Relaxed structures from a DFT study of the reaction Si-CH3 + CH3OH → Si-OCH3 + CH4 of one molecule with one Si-CH3 bond in organosilicate glass (SiCOH) with one methyl group to three Si (modelled as Si30C10O55H30)

They can include metastable forms, forms that only their symmetry keeps from distorting, and reference structures, such as a clean host or a free molecule. Many lattices were held, and may come from another functional. Learned potentials proposed many of the starting structures, and made any amorphous part.

A cell of the film with the gas or its products, at a minimum along the reaction's path (11 C, 34 H, 56 O and 30 Si atoms), relaxed in r2SCAN+rVV10:
131
Lattice="12.0529 -0.1665 0.149 -0.1665 11.8521 0.194 0.1479 0.1981 12.4905" pbc="T T T"
O 10.254 0.075 0.154
O 3.668 9.146 0.444
H 2.708 4.013 0.468
C 8.125 9.512 0.523
O 4.089 1.248 0.611
H 9.202 9.663 0.599
Si 2.498 1.585 0.671
Si 8.631 5.423 0.652
H 10.072 7.38 0.86
H 7.638 10.395 0.944
O 6.51 2.205 1.089
C 2.172 3.333 1.14
H 1.101 3.56 1.074
O 5.51 7.342 1.057
H 7.85 8.656 1.143
O 9.167 2.148 1.312
Si 9.981 0.781 1.581
Si 5.321 1.253 1.631
C 9.652 6.642 1.551
Si 4.277 8.235 1.648
O 1.772 0.558 1.734
O 7.895 4.394 1.685
H 2.635 6.412 1.67
Si 7.8 2.808 1.868
H 10.474 6.11 2.036
O 5.736 11.604 2.055
H 2.507 3.534 2.163
H 9.101 7.165 2.337
O 11.354 1.116 2.377
C 3.009 7.14 2.397
O 8.894 11.638 2.634
H 10.65 3.791 2.767
H 2.16 7.724 2.764
O 4.877 9.206 2.812
Si 0.598 0.513 2.853
H 11.664 7.856 2.994
O 4.783 1.8 3.072
H 3.434 6.586 3.241
Si 5.585 10.555 3.296
O 7.662 2.442 3.426
O -0.021 10.856 3.412
H 11.976 4.518 3.705
C 10.983 4.062 3.779
O 7.065 10.226 3.878
C 11.608 7.958 4.081
Si 8.47 11.013 4.058
O 1.094 1.251 4.202
H 0.532 7.857 4.349
H 11.067 3.142 4.373
O 10.12 5.015 4.391
H 10.875 7.233 4.447
Si 4.796 1.073 4.53
O 9.612 9.994 4.527
O 4.713 11.315 4.45
Si 11.218 9.678 4.56
H 9.368 4.54 4.772
O 8.46 0.399 4.912
Si 7.647 1.805 4.896
O 3.492 1.509 5.336
O 6.113 1.556 5.349
H 6.279 7.801 5.408
Si 1.888 1.518 5.598
H 1.579 3.961 5.648
O 8.373 2.9 5.826
H 6.89 6.217 5.912
H 5.145 6.525 5.891
C 6.12 6.972 6.106
O 11.669 9.949 6.093
C 1.344 3.119 6.306
H 0.261 3.109 6.473
O 1.616 0.329 6.663
H 11.7 6.601 6.82
H 1.828 3.286 7.274
Si 8.732 3.234 7.364
O 9.483 4.657 7.385
H 0.55 5.465 7.462
Si 11.178 10.112 7.616
C 11.9 6.118 7.782
Si 6.213 7.551 7.846
O 10.345 11.487 7.793
O 9.697 2.064 7.946
O 3.058 10.292 7.854
O 10.238 8.875 8.027
O 7.636 8.308 8.097
O 5.032 8.623 8.146
Si 1.786 11.249 8.121
O 7.946 0.073 8.213
O 7.358 3.278 8.207
H 3.504 4.646 8.29
H 0.324 7.019 8.29
Si 9.486 0.531 8.438
O 0.465 10.33 8.385
Si 10.339 5.49 8.509
Si 4.319 9.901 8.803
O 5.292 11.197 8.846
O 6.071 6.286 8.867
Si 9.036 8.228 8.893
H 2.957 6.149 9.05
O 9.417 6.677 9.127
O 2.288 0.294 9.246
C 3.45 5.19 9.239
Si 6.598 11.834 9.536
O 10.603 4.45 9.723
Si 7.009 2.991 9.771
O 6.479 1.471 9.915
H 2.825 4.608 9.924
Si 5.145 5.437 9.903
O 9.719 0.442 10.039
O 5.853 4.006 10.215
O 8.916 9.036 10.29
O 3.808 9.527 10.286
O 8.372 3.209 10.626
H 1.154 7.985 10.606
O 12.151 0.173 10.739
Si 1.692 0.256 10.754
O 7.063 10.905 10.761
Si 9.876 3.728 10.966
Si 10.778 0.856 11.182
O 6.517 8.403 11.18
O 10.835 2.467 11.312
O 5.084 6.226 11.334
Si 7.707 9.517 11.284
H 2.36 7.003 11.462
C 1.779 7.93 11.504
O 2.138 1.527 11.64
Si 2.875 9.406 11.607
O 1.962 10.752 11.7
Si 6.215 7.102 12.093
O 9.782 4.771 12.185
O 7.597 6.283 12.248
H 1.11 7.877 12.37

A cell of the film with the gas or its products, at a minimum along the reaction's path (11 C, 34 H, 56 O and 30 Si atoms), relaxed in r2SCAN+rVV10:
131
Lattice="12.0529 -0.1665 0.149 -0.1665 11.8521 0.194 0.1479 0.1981 12.4905" pbc="T T T"
O 10.229 0.044 0.361
H 11.05 7.543 0.387
H 9.35 9.781 0.419
C 8.356 9.337 0.451
H 2.897 3.848 0.653
O 3.75 9.182 0.694
O 4.099 0.995 0.805
Si 2.535 1.444 0.855
Si 8.513 5.262 0.909
H 8.457 8.335 0.877
H 7.741 9.945 1.121
O 5.526 7.282 1.195
O 6.529 1.893 1.298
C 2.329 3.205 1.334
H 1.276 3.506 1.29
O 9.173 2.082 1.603
H 2.694 6.275 1.695
Si 9.954 0.685 1.813
Si 5.316 0.978 1.839
O 7.66 4.201 1.792
Si 4.29 8.144 1.829
O 1.738 0.447 1.887
O 9.227 6.295 1.932
Si 7.733 2.631 2.089
O 5.706 11.327 2.276
H 2.696 3.382 2.35
C 2.977 7.018 2.447
O 11.321 0.966 2.633
H 2.082 7.583 2.722
O 8.834 11.509 2.798
H 7.429 6.874 2.868
Si 0.592 0.35 3.023
C 8.498 6.763 3.082
O 4.879 8.97 3.11
O 4.783 1.551 3.273
H 3.329 6.482 3.335
H 11.332 7.536 3.292
H 8.897 7.739 3.361
O 0.001 10.662 3.504
Si 5.593 10.333 3.557
O 7.593 2.352 3.662
H 8.628 6.063 3.914
O 7.092 10.032 4.104
Si 8.463 10.885 4.242
C 11.534 7.789 4.338
O 1.108 1.026 4.391
H 0.521 7.697 4.412
Si 11.239 9.559 4.714
O 9.64 9.897 4.696
O 4.75 11.113 4.718
Si 4.806 0.877 4.757
H 10.892 7.158 4.963
O 8.442 0.273 5.084
Si 7.632 1.684 5.122
O 3.491 1.316 5.54
H 5.837 7.665 5.493
O 6.101 1.409 5.578
H 1.598 3.808 5.692
Si 1.884 1.363 5.778
H 6.377 6.038 5.949
O 8.371 2.739 6.073
H 4.684 6.508 6.179
C 5.717 6.866 6.232
O 11.737 9.921 6.213
C 1.349 3.005 6.392
H 0.265 3.013 6.55
O 1.585 0.232 6.895
H 11.951 6.553 7.229
H 1.827 3.22 7.353
Si 8.865 3.149 7.545
O 9.693 4.534 7.49
Si 11.199 10.001 7.731
Si 6.124 7.463 7.922
O 7.617 8.123 7.913
H 0.661 5.378 7.953
O 10.226 8.742 7.978
O 10.379 11.364 8.002
O 9.82 1.973 8.133
O 3.063 10.199 8.069
C 12.005 6.039 8.194
Si 1.765 11.124 8.326
O 8.002 0.042 8.372
O 5.072 8.599 8.4
O 7.564 3.312 8.486
H 3.531 4.502 8.469
O 0.461 10.162 8.543
Si 9.548 0.453 8.63
Si 10.356 5.418 8.707
H 0.342 6.918 8.779
Si 8.967 8.138 8.799
O 5.337 11.219 8.883
O 6.074 6.225 8.985
Si 4.375 9.918 8.986
H 2.986 6.053 9.13
O 9.344 6.609 9.145
C 3.472 5.105 9.382
O 2.246 0.165 9.451
Si 6.62 11.815 9.656
O 6.511 1.446 10.043
Si 7.073 2.958 9.989
O 10.47 4.44 9.992
Si 5.166 5.375 10.036
H 2.836 4.572 10.097
O 8.761 9.056 10.108
O 9.736 0.391 10.239
O 5.88 3.956 10.362
O 3.973 9.702 10.532
H 1.631 7.774 10.638
O 7.004 10.859 10.894
O 12.142 0.101 10.985
O 8.339 3.137 10.994
H 11.343 8.453 11.245
Si 1.517 11.999 11.163
Si 9.846 3.684 11.264
O 6.545 8.323 11.307
Si 7.715 9.46 11.296
Si 10.777 0.817 11.397
O 10.842 2.43 11.532
O 5.117 6.162 11.469
H 11.566 6.693 11.49
H 2.905 6.984 11.585
C 2.172 7.795 11.588
H 9.956 7.417 11.651
O 2.174 1.425 11.818
C 11.018 7.578 11.814
Si 3.018 9.405 11.809
O 1.944 10.631 11.908
Si 6.239 7.04 12.235
O 7.612 6.207 12.42
H 1.451 7.608 12.385
O 9.789 4.707 12.518

A cell of the film after the reaction, with the volatile product taken out (10 C, 30 H, 56 O and 30 Si atoms), relaxed in r2SCAN+rVV10:
126
Lattice="12.0529 -0.1665 0.149 -0.1665 11.8521 0.194 0.1479 0.1981 12.4905" pbc="T T T"
O 10.288 0.036 0.357
C 8.458 9.226 0.519
H 9.333 9.874 0.543
H 2.871 3.885 0.641
O 3.658 9.062 0.655
O 4.073 1.036 0.775
Si 2.509 1.482 0.832
H 8.789 8.214 0.765
Si 8.545 5.275 0.872
O 5.556 7.301 1.196
O 6.51 1.933 1.263
C 2.297 3.241 1.316
H 1.245 3.541 1.263
H 7.764 9.57 1.292
O 9.16 2.074 1.542
H 2.7 6.23 1.699
Si 9.955 0.693 1.792
Si 5.299 1.015 1.801
O 7.7 4.215 1.761
Si 4.277 8.106 1.817
O 1.71 0.483 1.864
O 9.28 6.303 1.886
Si 7.735 2.642 2.049
O 5.68 11.359 2.231
H 2.656 3.415 2.336
C 3.034 6.926 2.474
O 11.298 1 2.643
H 7.482 6.913 2.802
O 8.824 11.518 2.764
H 2.156 7.458 2.852
Si 0.577 0.386 3.014
C 8.549 6.798 3.025
O 4.837 9.004 3.062
O 4.773 1.588 3.236
H 3.46 6.338 3.294
H 11.391 7.58 3.265
H 8.954 7.775 3.289
Si 5.562 10.361 3.51
O -0.015 10.7 3.504
O 7.604 2.356 3.622
H 8.67 6.109 3.866
O 7.062 10.056 4.06
Si 8.444 10.895 4.205
C 11.555 7.823 4.319
O 1.107 1.063 4.376
H 0.541 7.754 4.421
Si 4.793 0.907 4.716
Si 11.22 9.585 4.702
O 9.616 9.898 4.66
O 4.72 11.143 4.67
H 10.91 7.171 4.917
O 8.433 0.281 5.054
Si 7.626 1.694 5.085
O 3.491 1.364 5.509
O 6.095 1.419 5.536
H 6.057 7.653 5.509
H 1.556 3.828 5.714
Si 1.887 1.387 5.763
O 8.341 2.755 6.049
H 6.56 6.027 6.006
H 4.858 6.503 6.128
C 5.887 6.858 6.243
O 11.695 9.945 6.209
C 1.335 3.011 6.408
H 0.253 2.995 6.583
O 1.613 0.236 6.864
H 11.897 6.547 7.154
H 1.825 3.222 7.364
Si 8.816 3.131 7.538
O 9.633 4.525 7.509
Si 11.21 10.003 7.745
H 0.636 5.333 7.785
Si 6.186 7.46 7.953
O 7.666 8.141 8.035
O 10.278 8.72 8.028
O 10.361 11.342 8.038
O 9.773 1.946 8.101
C 12.001 6.001 8.096
O 3.109 10.227 8.051
Si 1.802 11.14 8.303
O 5.096 8.589 8.358
O 7.51 3.254 8.478
H 3.529 4.574 8.455
O 0.498 10.179 8.52
Si 9.52 0.439 8.645
O 7.806 11.849 8.628
Si 10.377 5.39 8.692
H 0.397 6.847 8.677
Si 9.038 8.125 8.883
O 6.09 6.217 9.007
Si 4.356 9.844 9.025
O 5.32 11.143 9.116
H 2.969 6.063 9.234
O 9.409 6.588 9.21
O 2.278 0.188 9.428
C 3.478 5.109 9.409
Si 6.642 11.78 9.779
Si 7.076 2.948 10.011
O 10.552 4.399 9.959
O 6.537 1.429 10.132
H 2.867 4.513 10.096
Si 5.174 5.377 10.059
O 8.885 9.025 10.214
O 9.733 0.428 10.252
O 5.891 3.956 10.394
O 3.815 9.443 10.492
H 1.126 7.969 10.8
O 12.154 0.115 10.927
Si 1.696 0.185 10.938
O 8.375 3.168 10.963
O 7.125 10.864 11.013
Si 9.889 3.692 11.24
O 6.59 8.344 11.314
Si 10.802 0.827 11.389
Si 7.805 9.436 11.373
O 5.116 6.192 11.476
O 10.869 2.437 11.552
H 2.327 6.944 11.611
C 1.76 7.877 11.689
O 2.147 1.475 11.793
Si 2.873 9.337 11.81
O 1.973 10.693 11.903
Si 6.257 7.058 12.231
O 7.626 6.214 12.402
O 9.828 4.749 12.466
H 1.097 7.808 12.558

A cell of the film after the reaction, with the volatile product taken out (10 C, 30 H, 56 O and 30 Si atoms), relaxed in r2SCAN+rVV10:
126
Lattice="12.0529 -0.1665 0.149 -0.1665 11.8521 0.194 0.1479 0.1981 12.4905" pbc="T T T"
O 10.269 0.089 0.296
C 8.416 9.277 0.428
H 9.274 9.948 0.456
H 2.824 3.937 0.566
O 3.584 9.111 0.59
O 4.022 1.095 0.714
H 8.772 8.269 0.655
Si 2.456 1.536 0.758
Si 8.482 5.321 0.802
O 5.494 7.355 1.112
O 6.463 1.98 1.203
C 2.242 3.296 1.238
H 1.191 3.599 1.176
H 7.72 9.592 1.211
O 9.112 2.119 1.471
H 2.657 6.261 1.627
Si 9.912 0.742 1.726
Si 5.248 1.064 1.737
O 7.654 4.261 1.707
Si 4.215 8.151 1.742
O 1.651 0.538 1.784
O 9.22 6.363 1.8
Si 7.69 2.687 1.987
O 5.622 11.403 2.157
H 2.594 3.472 2.26
C 2.98 6.964 2.4
O 11.244 1.053 2.593
H 7.432 6.982 2.728
O 8.776 11.561 2.685
H 2.094 7.489 2.77
Si 0.529 0.435 2.945
C 8.501 6.867 2.941
O 4.778 9.047 2.988
O 4.728 1.631 3.177
H 3.405 6.385 3.227
H 11.36 7.622 3.208
H 8.91 7.844 3.195
Si 5.51 10.401 3.433
O -0.062 10.748 3.428
O 7.567 2.394 3.56
H 8.628 6.183 3.786
O 7.013 10.092 3.971
Si 8.395 10.928 4.122
O 1.075 1.105 4.303
C 11.52 7.872 4.261
H 0.506 7.806 4.369
Si 11.174 9.635 4.629
O 9.567 9.929 4.57
O 4.676 11.18 4.602
Si 4.753 0.944 4.654
H 10.873 7.223 4.86
O 8.389 0.306 4.979
Si 7.589 1.723 5.02
H 5.942 7.771 5.442
O 3.454 1.4 5.452
O 6.058 1.45 5.472
H 1.538 3.874 5.63
Si 1.848 1.432 5.692
H 6.481 6.14 5.882
O 8.318 2.768 5.988
H 4.774 6.585 6.049
O 11.636 10.019 6.134
C 5.799 6.953 6.155
C 1.3 3.062 6.325
H 0.216 3.057 6.485
O 1.562 0.286 6.795
H 11.838 6.575 7.06
H 1.779 3.273 7.286
O 9.568 4.575 7.444
Si 8.763 3.175 7.477
H 0.581 5.382 7.725
Si 11.152 10.064 7.67
Si 6.126 7.517 7.873
O 7.612 8.186 7.942
O 10.221 8.777 7.94
C 11.941 6.05 8.014
O 3.052 10.266 7.978
O 10.303 11.4 7.976
O 9.718 2.004 8.075
Si 1.75 11.186 8.23
O 5.048 8.643 8.31
O 7.914 0.054 8.371
O 7.44 3.303 8.395
H 3.472 4.594 8.384
O 0.44 10.232 8.445
Si 9.462 0.488 8.594
Si 10.318 5.446 8.619
H 0.331 6.915 8.582
Si 8.98 8.183 8.795
O 6.035 6.262 8.912
Si 4.298 9.9 8.96
O 5.257 11.203 9.041
H 2.923 6.116 9.107
O 9.357 6.65 9.134
C 3.42 5.163 9.318
O 2.235 0.229 9.355
Si 6.577 11.837 9.71
Si 7.011 3.003 9.932
O 10.496 4.462 9.89
H 2.798 4.598 10.021
Si 5.115 5.433 9.97
O 6.472 1.485 10.062
O 8.821 9.095 10.117
O 9.672 0.457 10.201
O 5.829 4.014 10.316
O 3.757 9.508 10.43
H 1.078 8.016 10.706
O 12.106 0.186 10.836
Si 1.645 0.237 10.861
O 8.314 3.224 10.877
O 7.054 10.916 10.944
Si 9.827 3.746 11.163
O 6.545 8.389 11.234
Si 10.752 0.879 11.321
Si 7.749 9.492 11.289
O 5.052 6.255 11.384
O 10.804 2.489 11.474
H 2.273 6.996 11.532
C 1.7 7.926 11.604
O 2.105 1.524 11.716
Si 2.807 9.39 11.741
O 1.902 10.742 11.833
Si 6.196 7.106 12.15
O 7.553 6.246 12.332
O 9.762 4.795 12.395
H 1.027 7.851 12.464

A cell of the film after the gas was taken out (10 C, 30 H, 55 O and 30 Si atoms), relaxed in r2SCAN+rVV10:
125
Lattice="12.0529 -0.1665 0.149 -0.1665 11.8521 0.194 0.1479 0.1981 12.4905" pbc="T T T"
O 10.32 0.031 0.133
O 3.753 9.095 0.429
C 8.26 9.434 0.441
H 2.883 3.923 0.474
H 9.334 9.615 0.491
O 4.161 1.109 0.575
Si 8.67 5.336 0.648
Si 2.584 1.507 0.656
H 7.76 10.282 0.912
O 5.602 7.295 1.021
H 8.029 8.545 1.033
O 6.587 2.049 1.058
C 2.331 3.259 1.149
H 1.27 3.53 1.105
H 10.184 7.219 1.073
O 9.244 2.093 1.322
Si 10.045 0.715 1.57
Si 5.39 1.11 1.6
O 7.872 4.29 1.611
H 2.725 6.316 1.561
Si 4.349 8.155 1.618
O 1.834 0.487 1.707
C 9.653 6.483 1.684
Si 7.843 2.707 1.847
O 5.795 11.46 2.029
H 2.692 3.438 2.167
H 10.395 5.89 2.228
C 3.073 7.032 2.311
O 11.414 1.032 2.376
H 9.044 7.017 2.42
O 8.949 11.556 2.597
H 2.21 7.602 2.667
Si 0.664 0.422 2.825
O 4.924 9.087 2.826
O 4.85 1.667 3.036
H 11.657 7.687 3.054
H 3.48 6.465 3.155
Si 5.656 10.434 3.288
O 7.699 2.365 3.407
O 0.054 10.749 3.35
O 7.146 10.103 3.845
Si 8.532 10.924 4.022
C 11.662 7.866 4.131
O 1.157 1.129 4.187
H 0.6 7.772 4.369
O 4.805 11.207 4.448
Si 4.87 0.967 4.508
Si 11.295 9.614 4.536
O 9.689 9.917 4.492
H 10.932 7.193 4.591
O 8.504 0.305 4.872
Si 7.708 1.724 4.878
O 3.559 1.401 5.301
O 6.172 1.476 5.331
H 6.253 7.733 5.356
H 1.676 3.888 5.521
Si 1.957 1.442 5.566
O 8.443 2.785 5.823
H 6.853 6.14 5.851
H 5.116 6.482 5.891
C 6.107 6.913 6.067
O 11.764 9.93 6.054
C 1.425 3.074 6.209
H 0.341 3.078 6.362
O 1.673 0.297 6.674
H 11.91 6.623 6.93
H 1.901 3.274 7.174
Si 8.861 3.189 7.319
O 9.66 4.593 7.288
H 0.681 5.411 7.533
Si 11.264 10.065 7.579
Si 6.268 7.503 7.798
O 3.135 10.254 7.834
O 10.441 11.44 7.774
O 9.811 2.022 7.935
C 12.036 6.066 7.863
O 10.313 8.819 7.942
O 7.702 8.257 7.995
O 5.097 8.576 8.133
Si 1.858 11.2 8.113
O 8.047 0.03 8.17
O 7.521 3.305 8.212
H 3.59 4.598 8.261
Si 9.583 0.49 8.414
H 0.433 6.912 8.445
O 0.544 10.262 8.361
Si 10.426 5.433 8.474
O 6.157 6.246 8.832
Si 9.099 8.177 8.798
Si 4.402 9.869 8.778
O 5.388 11.154 8.788
H 3.048 6.109 9.009
O 9.471 6.624 9.03
O 2.36 0.236 9.241
C 3.537 5.149 9.206
Si 6.69 11.795 9.483
Si 7.109 2.958 9.745
O 10.619 4.402 9.705
O 6.567 1.438 9.839
H 2.909 4.575 9.895
Si 5.233 5.394 9.866
O 9.798 0.397 10.018
O 5.936 3.961 10.175
O 8.978 8.991 10.191
O 3.902 9.527 10.273
O 0.169 0.286 10.579
H 1.245 7.983 10.558
Si 1.763 0.21 10.748
O 8.431 3.142 10.67
O 7.144 10.868 10.716
Si 9.936 3.676 10.968
O 6.599 8.363 11.136
Si 10.852 0.812 11.165
Si 7.795 9.472 11.216
O 10.914 2.424 11.296
O 5.179 6.18 11.3
H 2.452 6.975 11.384
C 1.873 7.902 11.452
O 2.197 1.49 11.627
Si 2.967 9.377 11.589
O 2.044 10.714 11.704
Si 6.306 7.064 12.054
O 9.859 4.724 12.189
O 7.699 6.261 12.217
H 1.207 7.828 12.318

A cell of the film with the gas or its products, at a minimum along the reaction's path (11 C, 34 H, 56 O and 30 Si atoms), relaxed in r2SCAN+rVV10:
131
Lattice="11.9512 -0.0943 0.067 -0.0942 12.1278 0.0674 0.0664 0.0679 11.9111" pbc="T T T"
O 9.335 1.1 0.061
O 2.7 5.939 0.094
Si 2.872 2.432 0.175
O 3.093 10.733 0.258
Si 9.568 11.659 0.36
O 8.835 3.64 0.553
Si 8.473 5.233 0.592
O 3.623 1.119 0.755
O 9.861 6.085 0.793
C 8.12 10.612 0.798
H 7.285 11.185 1.211
O 0.451 6.921 1.265
O 1.988 3.053 1.364
O 11.704 4.341 1.415
Si 2.899 11.855 1.412
H 8.42 9.864 1.538
O 10.662 11.568 1.57
O 1.305 12.077 1.632
Si 11.166 5.832 1.708
H 6.381 5.018 1.821
O 11.639 1.844 1.996
C 7.325 5.549 1.989
Si 0.573 3.271 2.077
H 7.099 6.616 2.089
Si 11.919 0.275 2.229
H 7.755 5.198 2.933
H 4.762 11.146 2.865
H 9.873 8.614 2.996
C 3.677 11.252 2.96
H 4.263 2.681 3.093
H 5.306 1.254 3.174
H 3.264 10.259 3.174
O 10.738 5.96 3.261
H 8.726 11.121 3.313
H 11.588 8.546 3.411
H 5.982 2.854 3.474
H 10.722 10.073 3.529
C 5.099 2.221 3.632
O 0.87 3.614 3.619
C 10.63 9.001 3.686
O 11.915 0.007 3.819
H 3.456 11.893 3.817
H 8.106 0.473 3.9
H 5.619 5.849 3.9
H 7.098 11.082 4.004
C 8.098 11.518 4.111
O 2.771 5.034 4.741
H 4.917 7.255 4.703
Si 10.631 5.687 4.855
C 5.33 6.256 4.871
Si 1.316 4.365 4.974
O 10.839 2.044 5.176
O 9.692 4.402 5.176
Si 11.483 0.559 5.273
O 0.183 5.469 5.338
Si 4.782 2.158 5.442
Si 10.209 8.61 5.43
H 6.237 6.356 5.477
O 9.972 6.989 5.559
Si 4.113 5.154 5.677
O 3.351 1.464 5.842
Si 8.788 11.116 5.771
O 8.347 2.248 5.924
O 8.909 9.485 5.948
Si 9.781 2.986 5.967
O 4.748 3.691 5.989
O 10.31 11.677 5.958
O 0.852 0.711 6.133
O 5.929 1.31 6.206
O 1.452 3.297 6.183
H 3.952 8.831 6.162
O 11.46 8.987 6.39
Si 1.955 1.805 6.583
H 4.167 10.49 6.746
Si 7.408 1.278 6.85
O 7.884 11.881 6.893
C 4.248 9.434 7.028
O 3.64 5.744 7.102
H 5.294 9.237 7.268
O 10.271 3.206 7.491
O 1.584 9.214 7.844
Si -0.023 9.171 7.851
O 1.219 5.996 8.146
H 5.951 6.942 8.09
O 2.109 1.732 8.19
O 7.453 1.899 8.328
H 7.712 6.961 8.309
Si 2.812 6.033 8.431
Si 3.095 9.028 8.389
H 4.751 1.364 8.473
O 11.36 10.406 8.64
O 11.389 7.787 8.744
C 6.751 7.023 8.832
O 5.716 11.289 8.825
Si 10.699 3.648 8.982
O 3.247 7.504 8.95
O 10.729 5.269 9.082
O 0.259 3.271 9.249
Si 11.937 6.336 9.185
H 4.812 11.194 9.163
H 4.121 2.767 9.334
O 6.589 4.244 9.295
H 6.685 8.01 9.299
C 4.852 1.964 9.378
Si 1.145 1.946 9.476
Si 6.554 2.619 9.481
H 7.601 10.938 9.505
O 0.123 0.707 9.59
O 3.185 4.98 9.601
O 3.259 9.954 9.732
C 6.588 11.018 9.911
Si 11.63 11.198 10.02
O 9.697 3.006 10.056
Si 6.624 5.678 10.071
H 4.623 1.31 10.225
H 6.321 10.074 10.406
O 0.565 6.513 10.626
H 6.569 11.821 10.663
O 2.014 2.084 10.824
O 0.913 10.63 10.753
O 7.305 2.297 10.896
O 10.3 11.123 10.919
O 5.27 5.834 11.002
Si 3.811 5.153 11.094
O 7.895 5.741 11.083
Si 2.338 9.962 11.078
Si 8.842 2.538 11.349
O 2.06 8.484 11.648
O 3.995 3.661 11.704
H 7.836 10.139 11.83
Si 1.485 7 11.861

A cell of the film with the gas or its products, at a minimum along the reaction's path (11 C, 34 H, 56 O and 30 Si atoms), relaxed in r2SCAN+rVV10:
131
Lattice="11.9512 -0.0943 0.067 -0.0942 12.1278 0.0674 0.0664 0.0679 11.9111" pbc="T T T"
O 2.635 5.871 0.079
Si 2.801 2.378 0.178
O 3.03 10.662 0.346
Si 9.59 11.762 0.328
O 8.77 3.611 0.587
Si 8.401 5.203 0.585
C 7.916 11.128 0.706
O 3.539 1.077 0.801
O 9.791 6.054 0.777
H 7.945 10.092 1.058
O 0.385 6.856 1.238
O 1.907 3.036 1.337
O 11.599 4.284 1.439
H 7.449 11.743 1.481
Si 2.837 11.809 1.474
O 10.599 11.535 1.598
Si 11.089 5.792 1.699
O 1.243 12.024 1.689
H 6.304 5.017 1.811
C 7.245 5.556 1.965
H 7.016 6.625 2.025
O 11.603 1.802 2.096
Si 0.515 3.245 2.097
Si 11.859 0.225 2.282
H 7.674 5.24 2.922
H 4.705 11.104 2.916
H 4.301 2.599 3.05
H 9.817 8.637 3.008
C 3.624 11.23 3.026
H 5.328 1.169 3.22
O 10.667 5.96 3.252
H 3.198 10.247 3.26
H 8.751 11.02 3.309
H 11.536 8.493 3.397
H 6.012 2.777 3.462
H 10.738 10.052 3.535
C 5.121 2.158 3.628
O 0.863 3.634 3.617
C 10.602 8.985 3.688
H 8.211 0.435 3.833
H 5.506 6.011 3.815
O 11.842 -0.071 3.869
H 3.422 11.89 3.875
H 7.122 11.1 3.992
C 8.145 11.483 4.088
O 2.742 5.074 4.737
Si 10.593 5.698 4.849
C 5.279 6.344 4.83
H 4.855 7.35 4.763
Si 1.292 4.398 4.967
O 10.801 2.038 5.141
O 9.666 4.407 5.183
Si 11.445 0.556 5.302
O 0.153 5.499 5.314
Si 4.761 2.183 5.43
H 6.221 6.404 5.385
Si 10.205 8.611 5.439
Si 4.104 5.198 5.637
O 9.949 6.995 5.574
O 3.318 1.526 5.835
Si 8.777 11.114 5.777
O 8.315 2.257 5.915
Si 9.759 2.982 5.949
O 4.762 3.737 5.905
O 8.914 9.489 5.98
O 0.826 0.749 6.139
O 10.269 11.717 6.051
O 1.413 3.339 6.187
H 4.106 9.156 6.218
O 5.874 1.348 6.263
O 11.478 8.998 6.371
Si 1.923 1.851 6.584
Si 7.38 1.292 6.838
O 7.793 11.872 6.84
O 3.669 5.753 7.088
H 4.474 10.623 7.132
C 4.386 9.532 7.207
O 10.265 3.162 7.47
H 5.367 9.121 7.459
Si 0.02 9.191 7.826
O 1.633 9.273 7.812
H 5.895 6.519 7.963
O 1.241 5.988 8.1
O 2.083 1.777 8.193
H 7.649 6.615 8.243
O 7.451 1.839 8.341
Si 2.828 6.029 8.41
Si 3.115 9.05 8.436
H 7.06 9.945 8.391
O 11.362 10.395 8.635
C 6.665 6.688 8.72
O 11.455 7.805 8.723
Si 10.674 3.682 8.942
O 10.732 5.3 8.948
O 3.235 7.504 8.937
H 5.08 0.531 8.95
Si 0.004 6.427 9.062
H 6.541 7.697 9.126
H 4.152 1.986 9.281
O 0.204 3.264 9.281
C 7.203 10.215 9.443
O 0.079 0.687 9.55
Si 1.093 1.934 9.472
O 6.381 3.968 9.514
H 7.269 11.31 9.508
C 4.999 1.391 9.624
Si 6.561 2.353 9.612
O 3.176 4.959 9.57
H 8.152 9.795 9.783
O 3.247 9.927 9.809
O 9.61 3.174 10.021
Si 11.609 11.179 10.022
Si 6.529 5.489 10.094
H 5.328 10.09 10.081
O 6.182 9.68 10.284
H 4.784 1.008 10.625
O 0.53 6.448 10.59
O 1.961 2.013 10.823
O 0.897 10.636 10.767
O 7.441 2.039 10.95
O 10.285 11.084 10.934
O 5.214 5.777 11.046
Si 3.758 5.092 11.085
O 7.834 5.639 11.052
Si 2.294 9.925 11.128
Si 8.927 2.551 11.346
O 1.981 8.434 11.645
O 3.932 3.584 11.665
H 7.334 11.219 11.74
Si 1.426 6.94 11.841
O 9.771 1.3 11.882
